Q: What does LDA give for SnAu$_2$Mn (space group Fm-3m, #225) (+1.5% uniaxial strain along [111])?
A: The computed band gap E$_g$ is 0.00 eV.

Q: What does LAK give for Al$_2$Co$_2$Ge (space group P-3m1, #164)?
A: The computed band gap E$_g$ is 0.00 eV.

Q: What does PBEsol give for RhLiSe$_2$ (space group P-3m1, #164)?
A: The Debye temperature from elastic constants is 303.3 K.

Task: estimate the r2SCAN result for BaGe$_7$P$_{12}$ (space group R-3, #148) (+2% biaxial strain in the (0001) plane).
Answer: volume 22.5 Å³/atom

Task: estimate the r2SCAN result for CaSr$_3$O$_4$ (space group Cmmm, #65).
Answer: formation energy from the elements -3.05 eV/atom

Task: estimate the SCAN result for Sn$_9$Si$_7$ (space group P3m1, #156) (at 4 GPa).
Answer: DOS within ~0.4 eV of E$_F$ 0.159 states/eV per atom

Task: estimate the r²SCAN+rVV10 result for Ge3S2Te4 (space group P3m1) (+0.5% biaxial strain in the (0001) plane).
Answer: unit-cell parameter a 3.686 Å, lattice parameter c 19.53 Å, density 5.728 g/cm3, mean nearest-neighbour (NN) spacing 2.660 Å, smallest first-neighbour distance of germanium 2.499 Å and distance from Ge to its farthest first-shell neighbor 2.783 Å

Q: What does HSE06 give for Hg$_3$BeSeTe$_3$ (space group Amm2, #38) (at 1 GPa)?
A: The computed band gap E$_g$ is 0.57 eV.